compound	symmetry	system	method	conduction-band effective mass [m_0]
C₄H₈N₂O₂Te	P1̄, #2	-	r²SCAN+D4	3.01
Ag4SiGeS6	Cm	at 4 GPa	DFT (LDA)	0.23